{"formula": "InAl2BP4", "sg": "P3m1", "case": "+1.5% uniaxial strain along [0001]", "xc": "PET-OMAD-S (machine-learned potential)", "energy difference ΔE with respect to the unstrained lattice [meV atom⁻¹]": 2.461, "uniaxial tensile stress (negative in compression) [GPa]": 2.706}
{"formula": "Sc5PtSb3", "sg": "P63/mcm", "case": "+3% biaxial strain in the (0001) plane, other dimensions held", "xc": "MACE-MPA-0 (machine-learned potential)", "energy difference ΔE with respect to the unstrained lattice [meV atom⁻¹]": 23.11, "mean in-plane stress (negative in compression) [GPa]": 5.314}